[HSE06 on r²SCAN geometries] amorphous InGaZnO4 quenched at 270 K/ps, O atom (bonded to 1 In, 1 Ga and 1 Zn at 1.91 to 2.08 Å), no defects, quench #5 (remark: such values missed their lab check; a learned potential made the glass): NQCC C_Q for ¹⁷O = -3.74 MHz
[HSE06 on r²SCAN geometries] a-InGaZnO (In:Ga:Zn = 1:3:6), O atom (bonded to 2 Ga and 1 Zn; 2.92 Å from the defect) at an O vacancy (charge +2; the missing O was bonded to 1 Ga and 2 Zn; nearest metals Ga at 1.8 Å, Zn at 2.6 Å, Zn at 3.0 Å, Zn at 3.3 Å and Zn at 3.5 Å) (remark: such values missed their lab check; a learned potential made the glass; includes a lasting rearrangement of the glass): NQCC C_Q for ¹⁷O = 4.44 MHz
[LAK on r²SCAN geometries] amorphous In-Zn-O with In:Zn = 1:1, O atom (bonded to 2 In and 1 Zn; 3.06 Å from the defect) at interstitial H (charge +1; as a hydroxyl; nearest metals In at 2.5 Å, In at 2.6 Å, In at 2.9 Å, In at 3.2 Å and Zn at 3.2 Å) (remark: such values missed their lab check; a learned potential made the glass; includes a lasting rearrangement of the glass): NQCC C_Q for ¹⁷O = -2.49 MHz
[r²SCAN with semicore states] amorphous In-Ga-Zn oxide (In:Ga:Zn = 2:2:1), O atom (bonded to 2 In and 1 Ga at 1.92 to 2.17 Å), defect-free, quenched sample 6 (remark: such values missed their lab check; a learned potential made the glass): NQCC C_Q for ¹⁷O = 4.86 MHz
[LAK on r²SCAN geometries] a-InGaZnO (In:Ga:Zn = 4:2:3), O atom (bonded to 3 In and 1 Ga; 3.06 Å from the defect) at interstitial H (charge -1; as a hydroxyl; nearest metals Ga at 2.4 Å, Zn at 2.5 Å, Ga at 2.8 Å, Ga at 2.9 Å and In at 3.0 Å) (remark: such values missed their lab check; a learned potential made the glass; it may ionize in a larger cell; metals trap two of the electrons, and in HSE06 such forms are almost never as stable as charge +1; includes a lasting rearrangement of the glass): NQCC C_Q for ¹⁷O = -2.13 MHz
[LAK on r²SCAN geometries] amorphous In-Ga-Zn oxide (In:Ga:Zn = 2:1:1), O atom (bonded to 1 In, 1 Ga and 1 Zn; 2.04 Å from the defect) at interstitial H (charge -1; as a hydroxyl; nearest metals In at 2.5 Å, In at 2.7 Å, Zn at 2.7 Å, In at 2.8 Å and Ga at 3.0 Å) (remark: such values missed their lab check; a learned potential made the glass; metals trap two of the electrons, and in HSE06 such forms are almost never as stable as charge +1; includes a lasting rearrangement of the glass): NQCC C_Q for ¹⁷O = 3.77 MHz
[r²SCAN] amorphous Ga-Zn-O with Ga:Zn = 1:5, O atom (bonded to 4 Zn; 3.98 Å from the defect) at interstitial H (charge +1; as a hydroxyl; nearest metals Zn at 2.6 Å, Zn at 2.7 Å, Zn at 2.8 Å, Zn at 3.0 Å and Zn at 3.0 Å) (remark: such values missed their lab check; a learned potential made the glass; includes a lasting rearrangement of the glass): NQCC C_Q for ¹⁷O = 1.91 MHz, quadrupolar asymmetry = 0.33
[HSE06 on r²SCAN geometries] amorphous Ga-Zn-O with Ga:Zn = 5:1, O atom (bonded to 4 Ga at 1.84 to 2.30 Å), no defects, quench #2 (remark: such values missed their lab check; a learned potential made the glass): NQCC C_Q for ¹⁷O = 2.82 MHz